Computed values

Mo2Se3Te in P3m1, neutral Te interstitial, 24-atom cell, from the pure elements; PET-OMat-S+D3(BJ) (machine-learned potential) (remark: doubtful: the cells may differ in a second way, such as a distortion that only some of them made, so their differences needn't come from the stated change); ΔE_f: 3.43 eV
ScIn2GaN4 in P3m1, neutral Ga_Sc defect, 32-atom cell, from the pure elements; SevenNet-0 (machine-learned potential); ΔE_f: 2.63 eV